DFT results

unsupported (100) nanosheet comprising 6 cationic layers of orthorhombic Pbcn-Hf0.5Zr0.5O2, alternating Hf/Zr planes, NH replacing O at a coverage of 1 per 30 Å² per side, indexed to a 4.9 × 5.7 × 5.2 Å cell by HSE06 on r2SCAN+rVV10 geometries (remark: not checked against measurements; it may have no barrier to the lower form; sensitive to the arrangement of H; only metastable) → magnitude of the vacuum-level offset between the two faces 0.00 eV